{"compound": "Bi3 Nb1 O7", "space_group": "C222_1", "system": "electron carriers", "method": "r2SCAN + SOC", "Seebeck coefficient at 300 K (doping 1e+18 per cm³) [μV/K]": -483, "Seebeck coefficient at 300 K (doping 1e+19 per cm³) [μV/K]": -293, "Seebeck coefficient at 300 K (doping 1e+20 per cm³) [μV/K]": -154, "Seebeck coefficient at 300 K (doping 1e+21 per cm³) [μV/K]": -71}
{"compound": "monoclinic GeP", "system": "p-type carriers", "method": "r2SCAN + SOC", "remark": "The undoped crystal's own electrons and holes change the coefficient by 10 μV/K or more up to 10¹⁹ per cm³ at 900 K, and the second set's often at heavier doping and lower temperature too. Those values hang on the gap, and on giving electrons and holes the same relaxation time. r2SCAN usually makes a gap too narrow. HSE06 gives these bands a gap of 1.10 eV", "Seebeck coefficient at 300 K (doping 1e+18 per cm³) [μV/K]": 467, "Seebeck coefficient at 300 K (doping 1e+19 per cm³) [μV/K]": 273, "Seebeck coefficient at 300 K (doping 1e+20 per cm³) [μV/K]": 109, "Seebeck coefficient at 300 K (doping 1e+21 per cm³) [μV/K]": 17}
{"compound": "Be1 S2 Zn1", "space_group": "Pmc2_1", "system": "p-type carriers", "method": "r2SCAN + SOC", "Seebeck coefficient at 300 K (doping 1e+18 per cm³) [μV/K]": 483, "Seebeck coefficient at 300 K (doping 1e+19 per cm³) [μV/K]": 288, "Seebeck coefficient at 300 K (doping 1e+20 per cm³) [μV/K]": 119, "Seebeck coefficient at 300 K (doping 1e+21 per cm³) [μV/K]": 51}
{"compound": "SrCaZnN2", "space_group": "I4mm", "system": "electrons", "method": "r2SCAN + SOC", "remark": "The undoped crystal's own electrons and holes change the coefficient by 10 μV/K or more up to 10¹⁸ per cm³ at 900 K, and the second set's often at heavier doping and lower temperature too. Those values hang on the gap, and on giving electrons and holes the same relaxation time. r2SCAN usually makes a gap too narrow. HSE06 gives these bands a gap of 1.68 eV", "Seebeck coefficient at 300 K (doping 1e+18 per cm³) [μV/K]": -621, "Seebeck coefficient at 300 K (doping 1e+19 per cm³) [μV/K]": -428, "Seebeck coefficient at 300 K (doping 1e+20 per cm³) [μV/K]": -256, "Seebeck coefficient at 300 K (doping 1e+21 per cm³) [μV/K]": -104}
{"compound": "takedaite (Ca3(BO3)2)", "system": "p-type carriers", "method": "r2SCAN + SOC", "Seebeck coefficient at 300 K (doping 1e+18 per cm³) [μV/K]": 665, "Seebeck coefficient at 300 K (doping 1e+19 per cm³) [μV/K]": 466, "Seebeck coefficient at 300 K (doping 1e+20 per cm³) [μV/K]": 270, "Seebeck coefficient at 300 K (doping 1e+21 per cm³) [μV/K]": 96}
{"compound": "BaGaSnH", "space_group": "P3m1", "system": "electrons", "method": "HSE06 + SOC", "Seebeck coefficient at 300 K (doping 1e+18 per cm³) [μV/K]": -358, "Seebeck coefficient at 300 K (doping 1e+19 per cm³) [μV/K]": -231, "Seebeck coefficient at 300 K (doping 1e+20 per cm³) [μV/K]": -118, "Seebeck coefficient at 300 K (doping 1e+21 per cm³) [μV/K]": -33}
{"compound": "Al1 F5 Tl2", "space_group": "Cmcm", "system": "p-type carriers", "method": "HSE06 + SOC", "Seebeck coefficient at 300 K (doping 1e+18 per cm³) [μV/K]": 530, "Seebeck coefficient at 300 K (doping 1e+19 per cm³) [μV/K]": 333, "Seebeck coefficient at 300 K (doping 1e+20 per cm³) [μV/K]": 153, "Seebeck coefficient at 300 K (doping 1e+21 per cm³) [μV/K]": 45}
{"compound": "Hf7ZrO16", "space_group": "P-1", "system": "electrons", "method": "HSE06", "Seebeck coefficient at 300 K (doping 1e+18 per cm³) [μV/K]": -573, "Seebeck coefficient at 300 K (doping 1e+19 per cm³) [μV/K]": -376, "Seebeck coefficient at 300 K (doping 1e+20 per cm³) [μV/K]": -190, "Seebeck coefficient at 300 K (doping 1e+21 per cm³) [μV/K]": -50}
{"compound": "Hf1 Pt1 Si1", "space_group": "Pnma", "system": "electron carriers", "method": "r2SCAN + SOC", "remark": "The undoped crystal's own electrons and holes change the coefficient by 10 μV/K or more up to 10²⁰ per cm³ at 300 K, up to 10²⁰ at 600 K and up to 10²¹ at 900 K, and the second set's often at heavier doping and lower temperature too. Those values hang on the overlap, and on giving electrons and holes the same relaxation time. HSE06 gives these bands no gap", "Seebeck coefficient at 300 K (doping 1e+18 per cm³) [μV/K]": -6, "Seebeck coefficient at 300 K (doping 1e+19 per cm³) [μV/K]": -8, "Seebeck coefficient at 300 K (doping 1e+20 per cm³) [μV/K]": -25, "Seebeck coefficient at 300 K (doping 1e+21 per cm³) [μV/K]": -25}
{"compound": "O4 Sr1 Y2", "space_group": "Cmcm", "system": "electron carriers", "method": "r2SCAN + SOC", "Seebeck coefficient at 300 K (doping 1e+18 per cm³) [μV/K]": -463, "Seebeck coefficient at 300 K (doping 1e+19 per cm³) [μV/K]": -269, "Seebeck coefficient at 300 K (doping 1e+20 per cm³) [μV/K]": -103, "Seebeck coefficient at 300 K (doping 1e+21 per cm³) [μV/K]": -25}
{"compound": "I1 O1 Pr1", "space_group": "P4/nmm", "system": "p-type carriers", "method": "r2SCAN + SOC", "Seebeck coefficient at 300 K (doping 1e+18 per cm³) [μV/K]": 560, "Seebeck coefficient at 300 K (doping 1e+19 per cm³) [μV/K]": 366, "Seebeck coefficient at 300 K (doping 1e+20 per cm³) [μV/K]": 195, "Seebeck coefficient at 300 K (doping 1e+21 per cm³) [μV/K]": 64}
{"compound": "NaCl-type LaP", "system": "p-type carriers", "method": "r2SCAN + SOC", "remark": "The undoped crystal's own electrons and holes change the coefficient by 10 μV/K or more up to 10¹⁹ per cm³ at 300 K, up to 10²⁰ at 600 K and up to 10²⁰ at 900 K, and the second set's often at heavier doping and lower temperature too. Those values, of which some even have their sign reversed, hang on the gap, and on giving electrons and holes the same relaxation time. r2SCAN usually makes a gap too narrow. HSE06 gives these bands a gap of 0.07 eV", "Seebeck coefficient at 300 K (doping 1e+18 per cm³) [μV/K]": -92, "Seebeck coefficient at 300 K (doping 1e+19 per cm³) [μV/K]": 105, "Seebeck coefficient at 300 K (doping 1e+20 per cm³) [μV/K]": 124, "Seebeck coefficient at 300 K (doping 1e+21 per cm³) [μV/K]": 65}